Within DFT (r2SCAN), the recoil ejection of O from the surface of amorphous Si2N2O with 1.7 NH2, 3.4 OH and 3.4 NH per nm² (kick along the outward normal to the O atom, which has 2 O-Si bonds to the surface and lies 2.79 Å below the highest atom, 1.18 nm² cell at 0 K) (remark: a learned potential made the glass; on a coarse k-mesh that may miss the band edges) is found to have a calculated band gap of the slab (before the kick) of 4.48 eV.
Within DFT (r2SCAN), the recoil ejection of H from the surface of α-cristobalite SiO₂(101) with 4.9 F per nm², after adding 4.9 HF per nm² (kick along the outward normal to the H atom and not to its ligands, which has 1 H-F bond to the surface or its ligands and lies 1.16 Å below the highest atom, 1.63 nm² cell at 0 K) (remark: on a coarse k-mesh that may miss the band edges) is found to have a calculated band gap of the slab (before the kick) of 7.11 eV.
The (311) surface plane of Al₂MgO₄ (space group Fd3̄m) (spinel structure, 14.6 Å slab, relaxed in the 1×1 cell, a cut that shares one atomic plane's atoms between the two sides, with O outermost on both sides) was studied in DFT (r2SCAN) (remark: may depend on the slab's thickness; on a k-mesh that may miss the band edges), where its calculated band gap of the slab (with its surface states) equals 0.36 eV.